Computed values

an isolated Br atom on unsupported graphene containing an SW(55-77) defect was studied in transition-state theory on r²SCAN+rVV10 (remark: not checked against measurements; bonds of the sheet break open; the atom probably desorbs more easily than it passes; rough, by a factor of ten or more; no tunnelling), where its log10 of the rate of crossing the barrier through the sheet in s⁻¹ (from where it lands, 25 °C) equals -114.9, its log10 of the prefactor for crossing the barrier through the sheet in s⁻¹ (from where it lands, 25 °C) equals 11.0, its log10 of the rate of crossing the barrier through the sheet in s⁻¹ (from where it lands, 400 °C) equals -44.7 and its log10 of the prefactor for crossing the barrier through the sheet in s⁻¹ (from where it lands, 400 °C) equals 11.1.

Within transition-state theory on r²SCAN+rVV10, one He atom on free-standing graphene with a four-atom hole (one C and its three neighbours) (remark: not checked against measurements; rough, by a factor of ten or more; no tunnelling) is found to have a log10 of the rate of crossing the barrier through the sheet in s⁻¹ (per opening, from the gas at 1 bar, 25 °C) of -3.9, a log10 of the prefactor for crossing the barrier through the sheet in s⁻¹ (per opening, from the gas at 1 bar, 25 °C) of 6.1, a log10 of the rate of crossing the barrier through the sheet in s⁻¹ (per opening, from the gas at 1 bar, 400 °C) of 2.1 and a log10 of the prefactor for crossing the barrier through the sheet in s⁻¹ (per opening, from the gas at 1 bar, 400 °C) of 6.5.

Within transition-state theory on RPBE-D3(0) on r²SCAN+rVV10 geometries, Cl/h-BN (one atom on a free-standing monolayer with a single N vacancy) (the relaxed defect's two sides differ, and one is called the upper) (remark: not checked against measurements; the atom probably desorbs more easily than it passes; assumes that the spin changes freely; rough, by a factor of ten or more; no tunnelling) is found to have a log10 of the rate of crossing the barrier through the sheet in s⁻¹ (from where it lands from above, 25 °C) of -83.1 and a log10 of the rate of crossing the barrier through the sheet in s⁻¹ (from where it lands from above, 400 °C) of -30.1.

one F atom on free-standing monolayer h-BN with a single N vacancy (the relaxed defect's two sides differ, and one is called the upper) was studied in transition-state theory on HSE06-D3(BJ) on r²SCAN+rVV10 geometries (remark: not checked against measurements; only between two bound sites, not for getting free; leaving the opening costs more; rough, by a factor of ten or more; no tunnelling), where its log10 of the rate of crossing the barrier through the sheet in s⁻¹ (from where it lands from above, 25 °C) equals -48.4 and its log10 of the rate of crossing the barrier through the sheet in s⁻¹ (from where it lands from above, 400 °C) equals -14.4.

Within transition-state theory on rev-vdW-DF2 on r²SCAN+rVV10 geometries, one Ar atom on free-standing graphene with a divacancy whose 4 rim atoms each carry one H (remark: not checked against measurements; rough, by a factor of ten or more; no tunnelling) is found to have a log10 of the rate of crossing the barrier through the sheet in s⁻¹ (per opening, from the gas at 1 bar, 25 °C) of -93.3 and a log10 of the rate of crossing the barrier through the sheet in s⁻¹ (per opening, from the gas at 1 bar, 400 °C) of -38.1.

Within transition-state theory on HSE06-D3(BJ) on r²SCAN+rVV10 geometries, one Ne atom on free-standing pristine monolayer InSe (remark: not checked against measurements; rough, by a factor of ten or more; no tunnelling) is found to have a log10 of the rate of crossing the barrier through the sheet in s⁻¹ (per opening, from the gas at 1 bar, 25 °C) of -35.3 and a log10 of the rate of crossing the barrier through the sheet in s⁻¹ (per opening, from the gas at 1 bar, 400 °C) of -12.2.